{"compound": "W3SeS4Te", "space_group": "Cm", "method": "GFN1-xTB (tight binding)", "remark": "doubtful: it relaxed to a cell whose proportions differ from the given one's by over 8%", "CBM effective mass [m₀]": 0.61}
{"compound": "RhTeBr", "space_group": "P2_1/m, #11", "system": "2D slab, 4 layers", "method": "r2SCAN+D3(BJ)", "CBM effective mass [m₀]": 0.27}
{"compound": "Sn3GeSSe7", "space_group": "Cm", "system": "sheet, 2 layers", "method": "r2SCAN+D3(BJ)", "CBM effective mass [m₀]": 0.32}
{"compound": "NaAgGaBO4", "space_group": "I-4, #82", "method": "DFT-r2SCAN", "CBM effective mass [m₀]": 0.37}
{"compound": "GaIn4BP6", "space_group": "Cm", "method": "AK13", "remark": "doubtful", "CBM effective mass [m₀]": 0.47}
{"compound": "GaAlS3", "space_group": "Cmc2_1, #36", "system": "2D slab, 1 layer", "method": "HSEsol", "CBM effective mass [m₀]": 0.32}
{"compound": "MgCd2Zn2S5", "space_group": "Cm, #8", "method": "DFT-PBEsol", "CBM effective mass [m₀]": 0.17}
{"compound": "MgCdZn2TeSe3", "space_group": "Pm, #6", "method": "DFT-PBEsol", "remark": "doubtful: the gap is so narrow that the bands may be inverted", "CBM effective mass [m₀]": 0.08}
{"compound": "LiO2Cl", "space_group": "P42/ncm", "system": "sheet, 2 layers", "method": "rev-vdW-DF2", "CBM effective mass [m₀]": 0.96}
{"compound": "WMoS3Se", "space_group": "C2/m, #12", "method": "rVV10", "remark": "doubtful", "CBM effective mass [m₀]": 0.60}
{"compound": "Fr2NiH3F", "space_group": "Fmm2, #42", "method": "DFT-HSE06", "CBM effective mass [m₀]": 0.62}
{"compound": "B3 MgTe", "method": "r2SCAN+rVV10", "remark": "doubtful: the result may have an error that comes from the set-up or the analysis", "CBM effective mass [m₀]": 0.30}
{"compound": "MoOICl3", "space_group": "P1", "method": "rev-vdW-DF2", "CBM effective mass [m₀]": 0.95}
{"compound": "MgBeSi2P4", "space_group": "I-4, #82", "method": "DFT-HSE06", "CBM effective mass [m₀]": 0.36}
{"compound": "InGa3AsPSb2", "space_group": "I2_12_12_1, #24", "method": "DFT-r2SCAN", "remark": "doubtful: the gap is so narrow that the bands may be inverted", "CBM effective mass [m₀]": 0.03}
{"compound": "RbSbTe2", "space_group": "R3m, #160", "method": "DFT-r2SCAN", "CBM effective mass [m₀]": 0.16}
{"compound": "As4S3Te3", "space_group": "Cm, #8", "method": "r2SCAN+D3(BJ)", "CBM effective mass [m₀]": 0.16}
{"compound": "ZnS2C2O6F6", "space_group": "R-3", "system": "sheet, 2 layers", "method": "DFT (LDA)", "CBM effective mass [m₀]": 1.50}
{"compound": "SrCF", "space_group": "C2/m", "method": "DFT-PBEsol", "CBM effective mass [m₀]": 0.88}
{"compound": "HfZrTiSiO8", "space_group": "I-4", "method": "DFT-r2SCAN", "CBM effective mass [m₀]": 2.46}
{"compound": "YZnPS", "space_group": "R-3m, #166", "method": "DFT (LDA)", "remark": "doubtful", "CBM effective mass [m₀]": 0.17}
{"compound": "KLi7O4", "space_group": "P-43m, #215", "method": "DFT-PBEsol", "CBM effective mass [m₀]": 0.60}
{"compound": "HgAlBSnO6", "space_group": "R3", "method": "HSEsol", "CBM effective mass [m₀]": 0.35}
{"compound": "Ge2ZrF8", "space_group": "C2/m, #12", "system": "2D slab, 1 layer", "method": "rVV10", "remark": "doubtful", "CBM effective mass [m₀]": 1.91}
{"compound": "Al3InO6", "space_group": "C2/m, #12", "method": "HSEsol", "CBM effective mass [m₀]": 0.39}
{"compound": "Al6AsP5", "space_group": "R3, #146", "method": "DFT-PBEsol", "CBM effective mass [m₀]": 0.31}
{"compound": "ZnIn2SiN4", "space_group": "Fmm2, #42", "method": "DFT-PBEsol", "CBM effective mass [m₀]": 0.15}
{"compound": "TaWReS6", "space_group": "Cm, #8", "method": "DFT-r2SCAN", "CBM effective mass [m₀]": 0.90}
{"compound": "B2CS", "space_group": "I-42d", "method": "DFT-PBEsol", "CBM effective mass [m₀]": 0.35}
{"compound": "BaMgBiH", "space_group": "P4/nmm, #129", "method": "EV93", "remark": "doubtful", "CBM effective mass [m₀]": 0.40}
{"compound": "SiGeBi2Te6", "space_group": "P31m, #157", "method": "BEEF-vdW", "CBM effective mass [m₀]": 0.13}
{"compound": "SnC6Si", "space_group": "I-4, #82", "method": "DFT (LDA)", "CBM effective mass [m₀]": 0.72}